{"compound": "Hg8N4ICl3", "space_group": "P-3m1", "method": "HSE06 hybrid DFT", "remark": "doubtful: the cell and its end members may not have kept one structure", "energy of mixing from Hg2NCl and Hg2NI in the P63/mmc structure [meV/atom]": 4.304}